1. MgZnHfO4 (P4_122, tetragonal): HSE06 calculated min. direct gap 5.28 eV
2. Pt3Ga2Si4 (010) surface (Imm2, orthorhombic): r²SCAN surface energy σ 1.21 J/m2